DFT results

At the derived from G₀W₀@HSE06 level, Ag1 Nb1 Rb2 Se4 (Fddd, #70) shows a G0W0 correction to the HSE06 band gap of 0.72 eV. According to derived from G₀W₀@HSE06, O3 S1 Zn4 (Pmn2_1, #31) has a G0W0 correction to the HSE06 band gap of 0.79 eV. At the derived from G₀W₀@HSE06 level, Cd4 S1 Se3 (Pmn2_1, #31) shows a G0W0 correction to the HSE06 band gap of 0.49 eV. At the derived from G₀W₀@HSE06 level, As1 P3 Si2 Zn2 (C2, #5) shows a G0W0 correction to the HSE06 band gap of 0.30 eV. At the derived from G₀W₀@HSE06 level, Mg2 S1 Se2 Zn1 (Cmc2_1, #36) shows a G0W0 correction to the HSE06 band gap of 0.91 eV. At the derived from G₀W₀@HSE06 level, zinc blende InP (F-43m, #216) shows a G0W0 correction to the HSE06 band gap of 0.17 eV. At the derived from G₀W₀@HSE06 level, Bi4 Na2 O7 (C2/c, #15) shows a G0W0 correction to the HSE06 band gap of 0.88 eV. According to derived from G₀W₀@HSE06, Ca3Al2N4 (C2/c) has a G0W0 correction to the HSE06 band gap of 0.96 eV. At the derived from G₀W₀@HSE06 level, Tl2Ge2Se5 (C2/c) shows a G0W0 correction to the HSE06 band gap of 0.54 eV. At the derived from G₀W₀@HSE06 level, S3 Se1 Sr4 (C2/m, #12) shows a G0W0 correction to the HSE06 band gap of 1.12 eV.